| crystal | system | theory | remark | result |
|---|---|---|---|---|
| amorphous InGaZnO4 of low density (4.75 g/cm³) | Zn atom (bonded to 4 O at 1.96 to 2.04 Å), defect-free, quenched sample 7 | LAK on r2SCAN geometries | such values missed their lab check; a learned potential made the glass | quadrupole coupling C_Q of ⁶⁷Zn -13.5 MHz |
| polar orthorhombic Hf0.5Zr0.5O2 (space group 29) with cation-site Zn at 3.12% and compensating O vacancies on 1.56% of the O sublattice | (001)-oriented film at +2% biaxial strain, single Zr16Hf15ZnO63 special quasirandom structure | r2SCAN+rVV10 | - | volume per cation site 34.48 Å³; mean polar displacement of the anions from their fluorite sites 0.248 Å; mean in-plane stress (positive if tensile) 7.9 GPa |
| (100)-oriented δ-ZnCl2 surface | reaction Zn(CO)2* + 2 Cl* → Zn vacancy + ZnCl2(CO)2(g) at a top Zn atom (originally bonded to 4 Cl), 1.82 nm² slab cell | RPBE//r2SCAN+rVV10 | not checked against measurements; a state may be metastable | desorption energy of the etch product 0.27 eV |
| the gas-phase reaction CH3N(CH3)CHCH2 → HN(CH3)2 + C2H2 | - | r2SCAN+rVV10//PBE0-D3(BJ) | not checked against measurements | reaction enthalpy at 298 K 186.6 kJ/mol |
| gaseous SiH2(SiMe3)⁺ | singlet, cation of: dihydrido(trimethylsilyl)silicon | ωB97X-D3(BJ) | - | Si-H distance (center to ligand) 1.483 Å; Si-Si distance 2.379 Å; H-Si-H angle (at the central atom) 109 degrees; smallest H-Si-Si angle (at the central atom) 125 degrees; largest H-Si-Si angle (at the central atom) 126 degrees |
| clean (0001) facet of Ru | reaction Hf(OtBu)4 → C16H35HfO4* + H* (by C-H scission; Hf(OtBu)4 = tetrakis(tert-butoxo)hafnium) at a full inhibitor layer of bis(dimethylamino)dimethylsilane (bound by SiMe2(NMe2)2 → SiC6H17N2* + ½ H2; 1.9 per nm²), less one molecule per cell,, supercell area 1.57 nm², p_gas = 10 Pa | transition-state theory on rev-vdW-DF2//r2SCAN+rVV10 | not checked against measurements; assumes that the H is carried off; with estimated vibrations | log10 of the net rate per site in s⁻¹, ignoring competing reactions (150 °C) 0.9; log10 of the net rate per site in s⁻¹, ignoring competing reactions (250 °C) -0.4; log10 of the net rate per site in s⁻¹, ignoring competing reactions (350 °C) -1.2 |
| clean (110) facet of W | (cyclopentadienyl)trimethoxohafnium adsorbed on a full inhibitor layer of aniline (bound by aniline → C6H6N* + ½ H2; 2.0 per nm²), less one molecule per cell,, in-plane cell area 1.48 nm² | transition-state theory on optB88-vdW//r2SCAN+rVV10 | not checked against measurements; with estimated vibrations | Arrhenius activation energy of molecular desorption (250 °C) 2.83 eV; log10 of the rate constant of molecular desorption in s⁻¹ (150 °C) -9.4; log10 of the rate constant of molecular desorption in s⁻¹ (250 °C) -2.9; log10 of the rate constant of molecular desorption in s⁻¹ (350 °C) 1.5 |
| Al + Os system (two neutral atoms in free space) | state: lowest found, energy reference: free atoms | scalar-relativistic MP2 | not checked against measurements | interaction energy (0.8 Å apart) 286.1 eV |